* initially bare α-Al2O3(0001), then modified (O replaced by 2 F: 0.7 per nm²), recoil ejection of AlF from the surface, kick along the outward normal to the group AlF as a whole, which has 2 Al-O and 1 Al-F bonds to the surface and whose Al lies 1.63 Å below the highest atom, 1.37 nm² cell at 0 K, one trajectory after a recoil of 15.34 eV: r2SCAN molecular dynamics force pulling the AlF fragment back toward the surface at 6.76 fs 7.01 eV/Å, force pulling the AlF fragment back toward the surface at 13.87 fs 8.67 eV/Å, force pulling the AlF fragment back toward the surface at 23.78 fs 7.97 eV/Å, force pulling the AlF fragment back toward the surface at 35.99 fs 3.48 eV/Å, force pulling the AlF fragment back toward the surface at 52.59 fs 1.83 eV/Å, force pulling the AlF fragment back toward the surface at 74.12 fs 0.24 eV/Å